tetragonal Fe₈Ga in I4/mmm, no. 139, point defect Ga_Fe× (14-fold site), 27-atom simulation cell by GGA-PBEsol => density of states within about 0.4 eV of the Fermi energy 0.884 states/eV per atom, near-EF spin polarization 9.76 %, net magnetic moment of the simulation cell (spin only) 46.78 Bohr magnetons, maximum spin magnetic moment on a single atom 2.231 Bohr magnetons
orthorhombic Ag₂Cu₇Al₃ in Imm2, no. 44, point defect V_Cu× (site 2 of 4), 36-atom simulation cell by HSE => density of states within about 0.4 eV of the Fermi energy 0.221 states/eV per atom
cubic NbIr₃ in Pm3̄m, no. 221 by rev-vdW-DF2 => density of states within about 0.4 eV of the Fermi energy 0.437 states/eV per atom
hexagonal Ti₃Sn by BLYP => density of states within about 0.4 eV of the Fermi energy 1.268 states/eV per atom